Calculated properties

| formula | symmetry | system | method | shortest N-Ti distance [Å] | distance of N from the nearest ideal Ti site [Å] | length of N's hop [Å] |
|---|---|---|---|---|---|---|
| Ti | P63/mmc | N migration by the interstitial mechanism, at the highest saddle for diffusion in three dimensions, N next to 6 Ti | r2SCAN | 1.96 | 1.52 | 1.46 |